Calculated properties

Compound  Symmetry  System  Method  Remark  Result
3-atom Ta cluster on the clean buckled-dimer Si(100)-p(2×2) surface  -  most favorable adsorption geometry found, cluster unreacted with the surface  r2SCAN+rVV10  this method missed its lab check; may include a change of the surface itself; an atom lies within the surface; rests on an intact structure that is metastable against reacting with the surface; the flat form isn't level  Eb = [n E_adatom/slab − E_cluster/slab − (n − 1) E_slab]/n 0.11 eV; energy required to detach a single atom from the cluster onto the bare surface as an isolated adatom 0.72 eV
hafnium zirconate  Pc, #7  interstitial Au (Au_i), alloy with ordered site occupancies, in the most stable geometry found along its diffusion pathway  DFT (r2SCAN)  depends on the cell's size; a rival form or path lies close; not checked against measurements  relaxation volume ΔV_rel of the +3 charge state, Fermi energy at the valence band edge 24.5 Å³; relaxation volume of the defect with charge +3, electron chemical potential at the CBM 30.7 Å³
antipolar orthorhombic (Pbca) ZrO2 with Al on 12.5% of the cation sites and F on 6.25% of the anion sites  -  stress-free, one quasi-random Zr28Al4O60F4 cell  r2SCAN+rVV10  not checked against measurements; the polar phase is strongly distorted; a more distorted form of the stress-free polar phase is lower  relative energy with respect to the ferroelectric Pca2_1 phase 11.3 meV per formula unit
wurtzite-structure ZnO  -  ε_biax = +3%, (0001) film, single ferroelectric domain  DFT (PBEsol)  not checked against measurements  stiffness coefficient C11 192 GPa; stiffness coefficient C12 106 GPa; stiffness coefficient C13 98 GPa; stiffness coefficient C33 159 GPa; stiffness coefficient C44 42 GPa